DFT results

| formula | system | method | remark | energy change on moving the atom from the ninth to the fourth layer, between dimer rows [eV] |
|---|---|---|---|---|
| clean arsenic-terminated silicon (001) surface, 2×1 | neutral S atom on Si's site, 2.36 nm² surface cell | rev-vdW-DF2//r²SCAN+rVV10 | r2SCAN+rVV10 missed its lab check; may include the trapping of the dopant's carrier; the dopant has lost some of that site's bonds | 0.12 |